When Al diffusion in bulk hcp Ru is calculated with RPBE (remark: the same calculation in r2SCAN missed its lab check), the Al–V pair migration energy (Ru sites) is 1.97 eV.